GGA-PBEsol predicts that a Lu_Ti center in rutile titanium dioxide (1 in 8) has a ΔE_sub of 1.52 eV.

r²SCAN predicts that a Pt_Ni (q = 0) center (site 3 of 3) in monoclinic CoNi2Pt3 (C2/m) (36-atom cell) (remark: doubtful: the cells may be in different spin or electronic states, so their differences needn't come from the stated change) has a DOS within ~0.4 eV of EF of 0.917 states/eV per atom and a spin polarisation near the Fermi level of -55.75 %.

GGA-PBEsol predicts that tetragonal N7Nb4Ta3 (I4/mmm) has a DOS within ~0.4 eV of EF of 0.439 states/eV per atom.

DD-r2SCANH predicts that a F_N center in cubic C2N4Si (Pn-3m) (1 in 16) has a calculated largest energy gap near the Fermi level of 7.298 eV and a calculated electronic gap between occupied and empty levels of 7.298 eV.

rVV10 predicts that hexagonal CuMgP (P6_3/mmc) has a DOS within ~0.4 eV of EF of 0.124 states/eV per atom.

r²SCAN gives rhombohedral As2In5P3 (R-3m) an E_f of -0.12 eV per atom.

r²SCAN predicts that a (110)-oriented slab of AlCo2Mn (about 10 Å thick, with Si for the outermost Al) has a DOS within ~0.2 eV of EF of 0.376 states/eV per atom, a spin polarisation near the Fermi level of 39.82 % and a highest spin magnetic moment among all atomic sites of 3.633 μB.

r2SCAN+rVV10 predicts that Sb substituting for Sn in PbSnTe2 (Amm2) (1 in 6) has a unit cell dimension a of 4.598 Å, a cell length b of 4.495 Å, a c lattice constant of 12.54 Å, a mean dopant–neighbour distance over the 5 closest atoms of 3.087 Å and a relative change in mean atomic volume of -1.204 %.

SevenNet-l3i5+D3(BJ) (machine-learned potential) predicts that rhombohedral Ag3AuIn4O8 (R-3m) has an elastic Debye temperature θD of 266.0 K.

GGA-PBEsol predicts that the (11-20) surface of BaSrNCl (R3m) (15.7 Å film) has a surface formation energy of 0.59 J/m².

optB88-vdW predicts that a (010)-oriented surface of monoclinic Al4Mg2Sr3 (C2/m) (9.6 Å film) (remark: doubtful: it includes the strain energy of another functional's geometry) has a surface formation energy of 0.81 J/m².

r2SCAN+SOC predicts that a La_Y center in ThSi2-type yttrium disilicide (I4_1/amd) (1 in 10) has a DOS within ~0.4 eV of EF of 0.436 states/eV per atom.

r2SCAN+rVV10 predicts that a Sb_Cr center in tetragonal CrPPt5 (P4/mmm) (1 in 4) (remark: doubtful: it includes the strain energy of another functional's geometry) has a ΔE_sub of 0.75 eV.

HSE predicts that a V_Pd (q = 0) center (site 2 of 4) in tetragonal Pd9YZr2 (P4/mmm) (24-atom cell) has a DOS within ~0.4 eV of EF of 0.111 states/eV per atom.

Experiment gives bulk NiSi (Pnma) a band gap of 0 eV (metallic, no gap). HSEsol predicts that a (001)-oriented surface of MnP-type nickel monosilicide (Pnma) (8.3 Å film) has a calculated energy gap of 0.00 eV.

LDA gives a (110)-oriented surface of tetragonal GaIn5Mg4 (P4/mmm) (9.1 Å film) (remark: doubtful: it includes the strain energy of another functional's geometry) a surface formation energy of 0.69 J/m².